compound & system & method & distance between the central Y atom and a coordinating Si atom [Å] & angle Si-Y-Si [deg] \\
\hline
gaseous Y(SiH3)3 & name: tris(silyl)yttrium & ωB97X-D3(BJ) & 2.857 & 118 \\